Computed values

RPBE//rev-vdW-DF2 run on reaction Mo(Cp)* → Mo(cyclo[CCHCHCHCH])* + H* on Mo(321) (remark: this method puts whole depositions too far uphill) finished: reaction energy for separately adsorbed reactants and products = -0.54 eV
ωB97M-V//r2SCAN+rVV10 run on OH-terminated amorphous SiO2 (4.1 OH nm⁻²), reaction O-H* + MoOF4 → O-MoOF3* + HF at a full inhibitor layer of (dimethylamino)trimethylsilane (bound by SiMe3(NMe2) + H* → SiC3H9* + C2H7N; 2.8 per nm²), cell footprint 1.45 nm² (remark: not checked against measurements; one patch of a glass that a learned potential made; the slab has a lower form) finished: reaction energy to the adsorbed products, relative to the separated reactants = 0.08 eV, ΔE, separated reactants → separated products = 0.08 eV
r2SCAN+rVV10 run on Si(100)-(2×1):H with one H per dimer atom, reaction [C4H9O3P]H* + MoCl5 → [C4H9O3P]MoCl4* + HCl at a full inhibitor layer of butylphosphonic acid (bound by BuPO3H2 + H* → PC4H10O3* + H2; 5.1 per nm²), cell footprint 1.18 nm² (remark: not checked against measurements; a chelated product may be lower; the separated products may be too high) finished: ΔE, separated reactants → separated products = 1.50 eV
r2SCAN+rVV10 run on clean (111) surface of copper, reaction [C4H10N]* + HfCl4 → Cl* + [C4H10N]HfCl3 at a full inhibitor layer of butylamine (bound by BuNH2 → C4H10N* + ½ H2; 6.1 per nm²), less one molecule per cell,, cell footprint 1.48 nm² (remark: not checked against measurements) finished: reaction energy to the adsorbed products, relative to the separated reactants = -1.03 eV, ΔE, separated reactants → separated products = -0.25 eV
rev-vdW-DF2 run on decomposition of surface-bound CO2 to surface-bound CO and oxygen adatom on Ru(10-15) (remark: not checked against measurements) finished: reaction energy for separately adsorbed reactants and products = -0.99 eV
r2SCAN+rVV10//rev-vdW-DF2 run on the reaction AlH3Br* + TiBr3* → TiHBr3* + AlH2Br* on Al-terminated Al3Ti(110) (remark: this method puts whole depositions too far uphill; may include the slab's own magnetism; the program warned about an electronic state) finished: reaction energy for separately adsorbed reactants and products = -0.35 eV
optB88-vdW//rev-vdW-DF2 run on the reaction MoO2(NH2)* → MoO2(NH)* + H* on Mo/N-terminated β-Mo2N(001) (remark: this method puts whole depositions too far uphill) finished: reaction energy for separately adsorbed reactants and products = 0.18 eV
optB88-vdW//r2SCAN+rVV10 run on clean (110) surface of tungsten, reaction MeSH → SMe* + H* (by S-H scission; MeSH = methanethiol), cell footprint 1.13 nm² (remark: not checked against measurements) finished: reaction energy to the adsorbed products, relative to the separated reactants = -3.04 eV
rev-vdW-DF2 run on decomposition of chemisorbed or physisorbed NH2NH to surface-bound NHNH and H on N/Ti-terminated TiN(100) (remark: not checked against measurements) finished: reaction energy for separately adsorbed reactants and products = 0.51 eV
optB88-vdW//rev-vdW-DF2 run on dissociation of cyclic CH(SiCl2)CHCHCHCH* into (Cp)* + SiCl2* on Si-terminated CoSi2(111) (remark: not checked against measurements) finished: reaction energy for separately adsorbed reactants and products = 0.12 eV
HSE06-D3(BJ)//r2SCAN+rVV10 run on OH-terminated amorphous Al2O3 (7.2 OH nm⁻²), reaction [C6H13S]* + Mo(CO)6 → [C6H13S]Mo(CO)5* + CO at a full inhibitor layer of hexanethiol (bound by HexSH + OH* → C6H13S* + H2O; 4.5 per nm²), cell footprint 1.11 nm² (remark: not checked against measurements; one patch of a glass that a learned potential made; the slab has a lower form) finished: reaction energy to the adsorbed products, relative to the separated reactants = 1.18 eV, ΔE, separated reactants → separated products = 1.19 eV
RPBE//rev-vdW-DF2 run on reaction CuCl* + Al* → AlCl* + Cu* on Al-terminated θ-CuAl2(001) precovered with 15.7 Al per nm², 1.46 nm² of surface per periodic cell (remark: this method puts whole depositions too far uphill; the surface itself rearranges; an adsorbed state may be short-lived; it may split as it lands) finished: reaction energy for separately adsorbed reactants and products = -0.46 eV
optB88-vdW//rev-vdW-DF2 run on the reaction Sc(Me-amd)(Cp)* → Sc(Cp)* + Me-amd* on Al/Sc-terminated Al3Sc(111), Me-amd: N,N'-dimethylacetamidinate (remark: this method puts whole depositions too far uphill) finished: reaction energy for separately adsorbed reactants and products = 0.62 eV
optB88-vdW//rev-vdW-DF2 run on reaction Rh(cod)* → Rh(cyclo[CCH2CH2CHCHCH2CH2CH])* + H* on Rh(211), cod: 1,5-cyclooctadiene (remark: this method puts whole depositions too far uphill) finished: reaction energy for separately adsorbed reactants and products = -0.15 eV
RPBE//rev-vdW-DF2 run on SiHCl3(a) → SiCl3(a) + H(a) on the Si-terminated (10-12) face of NbSi2 (remark: not checked against measurements) finished: reaction energy for separately adsorbed reactants and products = -0.47 eV
rev-vdW-DF2 run on reaction cyclo[CH(SiI)CHCHCHCH]* → cyclo[CH(Si)CHCHCHCH]* + I* on Si-terminated Mo3Si(110) (remark: not checked against measurements) finished: reaction energy for separately adsorbed reactants and products = 0.10 eV
optB88-vdW//r2SCAN+rVV10 run on OH-terminated amorphous HfO2 (6.7 OH nm⁻²), reaction PH2(tBu) → C4H10P* + H* (by P-H scission, with the H going to the surface's O; PH2(tBu) = (tert-butyl)phosphine), cell footprint 1.19 nm² (remark: not checked against measurements; one patch of a glass that a learned potential made; other bonds change too) finished: reaction energy from the separated reactants to the adsorbed products, with the surface annealed = -0.17 eV
RPBE//rev-vdW-DF2 run on elementary step CH3N(CH2)CHC(CH2)O* → CH3NCHC(CH2)O* + CH2* on Ni-terminated δ-phase Ni2Si(100) (b < a < c setting) (remark: not checked against measurements) finished: reaction energy for separately adsorbed reactants and products = -0.08 eV
RPBE//rev-vdW-DF2 run on reaction Ti(N(CH3)2)4* → Ti(CH3NCH2)(N(CH3)2)3* + H* on Si-terminated C49-TiSi2(021) (axes a < c < b) (remark: this method puts whole depositions too far uphill) finished: reaction energy for separately adsorbed reactants and products = -0.40 eV
optB88-vdW//rev-vdW-DF2 run on reaction Al(N(CH3)2)3I* → Al(N(CH3)2)2I* + N(CH3)2* on Al-terminated γ-TiAl(110) (remark: this method puts whole depositions too far uphill) finished: reaction energy for separately adsorbed reactants and products = -0.57 eV
r2SCAN+rVV10 run on otherwise H-passivated 4H-SiC(0001) surface with bilayer-high steps, reaction SiCl2(g) → SiCl2* (addition to dangling bonds; the Si atom bridges the two sites) at an atom of a step's edge and the lower terrace's nearest (bare C and bare Si), cell cross-section 2.62 nm² parallel to the surface (remark: not checked against measurements) finished: reaction energy with the separated reactants as the zero of energy, to the product = -3.94 eV
r2SCAN+rVV10//rev-vdW-DF2 run on step in which adsorbed TaF5 and adsorbed SiCl3 react to give adsorbed TaF4 and adsorbed SiCl3F on Si-terminated TaSi2(10-12) (remark: this method puts whole depositions too far uphill) finished: reaction energy for separately adsorbed reactants and products = -0.02 eV
optB88-vdW//rev-vdW-DF2 run on reaction Zn(Me-amd)(C2H5)* → Zn(Me-amd)* + C2H5* on Ir(111), Me-amd: N,N'-dimethylacetamidinate (remark: this method puts whole depositions too far uphill) finished: reaction energy for separately adsorbed reactants and products = -0.46 eV
optB88-vdW//rev-vdW-DF2 run on the reaction AlH(N(CH3)2)* → AlH* + N(CH3)2* on Al-terminated Al3Ta(110) (remark: this method puts whole depositions too far uphill) finished: reaction energy for separately adsorbed reactants and products = 0.52 eV